{"formula": "Al3Ir6Y2B", "sg": "P-6m2, #187", "xc": "r2SCAN meta-GGA", "remark": "doubtful: the cell and its end members may not have kept one structure", "mixing enthalpy with respect to P6/mmm YIr3B2 and P6/mmm YIr3Al2 [meV atom⁻¹]": 67.71}